Crystal & Symmetry & Case & Method & Remark & Result \\
\hline
monoclinic AlGa$_3$O$_8$Si & Cm & point defect $\mathrm{N_{O}}$ (site 6 of 8), substitution level 1/16 & TM & - & total spin magnetic moment of the cell 1 μB; largest atomic spin magnetic moment 0.515 μB \\
monoclinic AlN$_3$SiSr & P2$_1$ & point defect $\mathrm{Si_{Al}}^{×}$, calculated in a cell of 48 atoms & GGA-PBEsol & doubtful & total spin magnetic moment of the cell 0.227 μB; largest atomic spin magnetic moment 0.010 μB \\
geikielite (magnesium titanium trioxide) & R$\bar{3}$ & point defect $\mathrm{Cu_{Ti}}$, 12.5% Cu-doped & DD-PBE0 & - & total spin magnetic moment of the cell 1 μB \\
monoclinic Mg$_2$Se$_2$Te$_3$Zn$_3$ & Cm & point defect $\mathrm{In_{Zn}}$ (site 1 of 3), substitution level 1/9 & PBEsol+D3 & doubtful: the moment doesn't fit the electron count, so bands are partly filled on this k-mesh & total spin magnetic moment of the cell 0.873 μB; largest atomic spin magnetic moment 0.230 μB \\
CsSrF3 & P4/mbm & neutral F vacancy (2-fold site), 30-atom cell & r²SCAN & - & total spin magnetic moment of the cell 1 μB; largest atomic spin magnetic moment 0.029 μB \\
rhombohedral Br$_6$In$_2$KY & R3 & point defect $\mathrm{Y_{In}}^{×}$ (site 2 of 2), calculated in a cell of 30 atoms & GGA-PBEsol & - & total spin magnetic moment of the cell 2 μB; largest atomic spin magnetic moment 0.317 μB \\
rhombohedral B$_2$PSb & R3m & point defect $\mathrm{V_{Sb}}^{×}$ (site 1 of 2), calculated in a cell of 32 atoms & PBEsol+SOC & - & total spin magnetic moment of the cell 0.998 μB; largest atomic spin magnetic moment 0.268 μB; max. abs. orbital moment on a single atom 0.000 μB \\
monoclinic Al$_2$GaN$_4$Y & Pm & point defect $\mathrm{Zn_{Ga}}$, substitution level 1/4 & DFT-LDA & - & total spin magnetic moment of the cell 0.999 μB; largest atomic spin magnetic moment 0.233 μB \\